Simulation summary

## amorphous Si3N4 with 4.3 NH2 and 4.3 NH per nm², reaction RuCpEt(CO)2 → RuC9H10O2* (in which the surface's Si-N bond parts; RuCpEt(CO)2 = dicarbonyl(cyclopentadienyl)(ethyl)ruthenium), 1.16 nm² cell
r²SCAN+rVV10 results
remark: not checked against measurements; its edge-sharing tetrahedra may be unusually reactive; one patch of a glass that a learned potential made; the slab has a lower form
reaction energy to the adsorbed products, relative to the separated reactants: -0.90 eV

## the reaction cyclo[C(CH2CH3)CH2CH2CH2CH2CH2]* → cyclo[C(CH2CH3)CH2CH2CH2CH2CH]* + H* on Mo(321)
rev-vdW-DF2 results
remark: not checked against measurements
reaction energy at infinite separation of the adsorbed species: -0.70 eV